According to transition-state theory on HSE06-D3(BJ)//r²SCAN+rVV10, the reaction MoO2Cl2 → MoO2Cl* + Cl* at a full inhibitor layer of butanethiol (bound by BuSH + OH* → C4H9S* + H2O; 3.8 per nm²) on hydroxylated m-HfO2(-111) (2.3 terminal OH/nm², 2.3 bridging OH/nm²) (1.31 nm² surface unit cell, gas-phase pressure of 10 Pa) (remark: not checked against measurements; from a constrained structure, not a true saddle; the top may be a constrained point on the way into the layer; the top of the way in, as none of the reaction's own was located; with estimated vibrations) has a log10 of the rate constant of the reaction from the adsorbed state in s⁻¹ (400 °C) of 5.6.